Compound & Symmetry & System & Method & Remark & Result \\
\hline
monoclinic Au$_2$Co$_2$TeO$_6$ & C2/m & +1.5% biaxial strain in the (010) plane & PBEsol & - & electronic density of states near the Fermi level (within about 0.4 eV) 0.583 states/eV per atom; degree of spin polarisation around E$_F$ -56.63 %; largest atomic spin magnetic moment 2.507 μB; strain energy per atom 4.022 meV/atom; average in-plane stress (tensile positive) 3.300 GPa \\
orthorhombic Hg$_2$Sn$_2$AsSb$_3$ & Fmm2 & - & PBEsol & - & theoretical band gap E$_g$ 0.00 eV \\
trigonal InAlB$_2$P$_4$ & P3m1 & - & rVV10 & - & electronic density of states near the Fermi level (within about 0.2 eV) 0.108 states/eV per atom \\
CoNi & R-3m & - & PBEsol+SOC & doubtful: it includes the strain energy of another functional's geometry & relative energy E$_{rel}$ (reference: P4/nmm structure) 8.48 meV/atom \\